SnGeBi₃SbSe₈, isolated sheet by DFT (r2SCAN) (remark: doubtful: it includes the strain energy of another functional's geometry) => mixing energy relative to isostructural SnGeBi₄Se₈ and SnGeSb₄Se₈ sheets -0.912 meV/atom